First-principles data

Rh1 S1 Sn1 [P21/c, monoclinic], for T = 600 K / r2SCAN / median mean free path of heat-carrying phonons: 59 nm / median heat-carrier speed: 2.8 km s⁻¹ / median relaxation time of heat-carrying phonons: 18 ps
F8 O5 Sb6 [P1, triclinic] / r2SCAN and r2SCAN+rVV10 (remark: signs depend on the cell's orientation) / lattice-mediated part of the Pockels coefficient r51: -9.68 pm/V / lattice-mediated part of the Pockels coefficient r33: -5.18 pm/V / lattice-mediated part of the Pockels coefficient r11: -5.04 pm/V / lattice-mediated part of the Pockels coefficient r42: -2.05 pm/V / lattice-mediated part of the Pockels coefficient r61: -2.55 pm/V / lattice-mediated part of the Pockels coefficient r23: -1.81 pm/V
Ca3 Co1 O6 Rh1 [P-1, triclinic] / r2SCAN+U / √⟨u_a²⟩ of Rh at 298 K: 0.058 angstrom / square root of the b-axis mean-square displacement of Rh at 298 K: 0.059 angstrom / Rh c-axis RMS displacement at 298 K: 0.058 angstrom / √⟨u_a²⟩ of O at 298 K: 0.087 angstrom / square root of the b-axis mean-square displacement of O at 298 K: 0.092 angstrom / O c-axis RMS displacement at 298 K: 0.092 angstrom
Mg1 Mo2 O7 [P21, monoclinic] / HSE06 / clamped-ion dielectric permittivity ε(∞): 2.89 / refractive index (RI): 1.70 / optical anisotropy Δn: 0.096 / reflectivity below the band gap: 0.067 / electronic polarisability: 14.7 Å³ per formula unit
Fe2 Si1 [P-3m1, trigonal] / r2SCAN / √⟨u²⟩ per Cartesian component for Fe at 0 K: 0.036 angstrom / √⟨u²⟩ per Cartesian component for Si at 0 K: 0.045 angstrom
Ag1 F6 Pd1 [P-1, triclinic] / r2SCAN / pressure coefficient dω/dp of the highest optical phonon: 6.1 cm-1/GPa / Gruneisen parameter of the highest phonon mode: 0.35 / minimum mode Grüneisen parameter γ_min (ω ≥ 50 cm-1): -0.8 / bulk modulus: 35 GPa
Nb4 Ru1 Ta4 [I4/mmm, tetragonal] / PBEsol + spin-orbit coupling / TCR at 300 K: 0.36 % per K / electrical resistivity at 77 K: 3.3 uOhm cm / 8 nm wire resistivity at 300 K along the best of three axes: 20 uOhm cm / electronic mean free path λ at T = 300 K weighted by contribution to the current: 4.3 nm / transport relaxation time τtr (Drude model, 300 K): 7.1 fs / electronic thermal conductivity LσT at 300 K (Wiedemann–Franz): 33 W/mK
beta-WB [Cmcm, orthorhombic] / PBEsol + spin-orbit coupling / energy of the highest-frequency phonon mode: 89 meV
Ca1 P2 Si1 [P41212, tetragonal], for T = 600 K / r2SCAN / cubic anharmonicity of the forces at classical thermal amplitudes as a percentage of the harmonic term: 24 / % of heat-carrying phonon scattering from 4ph processes: 12 / Wigner coherence term as a percentage of total κL: 38
As1 Ga3 Se3 [Cm, monoclinic], for T = 300 K / r2SCAN+rVV10 / cubic anharmonicity of the forces at classical thermal amplitudes as a percentage of the harmonic term: 17 / % of heat-carrying phonon scattering from 4ph processes: 17 / Wigner coherence term as a percentage of total κL: 1
Se6 Sn2 Te1 [C2/m, monoclinic] / r2SCAN + spin-orbit coupling (remark: The undoped crystal's own electrons and holes change the coefficient by 10 μV/K or more up to 10¹⁹ per cm³ at 600 K and up to 10²⁰ at 900 K, and the second set's often at heavier doping and lower temperature too. Those values, of which some even have their sign reversed, hang on the gap, and on giving electrons and holes the same relaxation time. r2SCAN usually makes a gap too narrow. HSE06 gives these bands a gap of 0.58 eV) / thermopower S at 300 K (undoped, direction of third-highest electrical conductivity): -87 μV/K / thermopower S at 600 K (undoped, direction of third-highest electrical conductivity): -55 μV/K / thermopower S at 900 K (undoped, direction of third-highest electrical conductivity): -48 μV/K
stillwellite-type CaBPO5 / r2SCAN / bulk modulus: 107 GPa